GW (G₀W₀@PBEsol) run on NaAuH2S2 (Pm) finished: calculated energy band gap = 2.12 eV